low-density amorphous InGaZnO4 (5.53 g/cm³), In atom (bonded to 4 O and 1 H; to 4 O without the defect; 1.85 Å from the defect) at interstitial H (charge -1; as H on metal; nearest metals Zn at 1.7 Å, In at 1.9 Å, Ga at 3.1 Å, Ga at 3.4 Å and Zn at 3.4 Å) by r²SCAN (remark: not checked against measurements; a learned potential made the glass; usually not the lowest form at this charge; without the cell's charged background, about 0.2 eV higher per unit of positive charge; with the core hole its sign may differ) → In 1s XPS binding energy shift (initial-state approximation) referenced to the mean of all In sites in the defect-free film -0.20 eV, initial-state In 1s core-level shift (CLS) from the same atom's binding energy in the pristine structure -0.44 eV
amorphous indium gallium zinc oxide with an atomic ratio of In:Ga:Zn = 2:1:1, In atom (neighbours O at 2.04, 2.14, 2.23 and 2.31 Å; H at 1.86 Å; nearest metal In at 3.13 Å; 1.86 Å from the defect) at an O vacancy holding two H (charge 0; as two H on metals; the missing O was bonded to 3 In and 1 Zn; nearest metals In at 2.0 Å, In at 2.2 Å, In at 2.3 Å, Zn at 3.1 Å and Ga at 3.6 Å) by r²SCAN (remark: not checked against measurements; a learned potential made the glass; with the core hole its sign may differ) → In 1s XPS binding energy shift (initial-state approximation) referenced to the mean of all In sites in the defect-free film 0.55 eV, initial-state In 1s core-level shift (CLS) from the same atom's binding energy in the pristine structure -0.02 eV
amorphous In2O3, In atom (bonded to 5 O; 3.31 Å from the defect) at interstitial H (charge +1; as a hydroxyl; nearest metals In at 2.6 Å, In at 2.8 Å, In at 2.9 Å, In at 3.2 Å and In at 3.3 Å) by r²SCAN (remark: not checked against measurements; a learned potential made the glass; without the cell's charged background, about 0.2 eV higher per unit of positive charge; with the core hole its sign may differ) → In 1s XPS binding energy shift (initial-state approximation) referenced to the mean of all In sites in the defect-free film 0.10 eV, initial-state In 1s core-level shift (CLS) from the same atom's binding energy in the pristine structure 0.03 eV
amorphous In-Ga-Zn oxide (In:Ga:Zn = 2:1:2), In atom (bonded to 6 O; to 5 O without the defect; 3.87 Å from the defect) at interstitial H (charge -1; as H on metal; nearest metals In at 1.9 Å, In at 2.0 Å, Zn at 3.1 Å, Zn at 3.2 Å and In at 3.3 Å) by r²SCAN (remark: not checked against measurements; a learned potential made the glass; the structure isn't a minimum in HSE06; usually not the lowest form at this charge; without the cell's charged background, about 0.2 eV higher per unit of positive charge; with the core hole its sign may differ) → In 1s XPS binding energy shift (initial-state approximation) referenced to the mean of all In sites in the defect-free film 0.09 eV, initial-state In 1s core-level shift (CLS) from the same atom's binding energy in the pristine structure -0.18 eV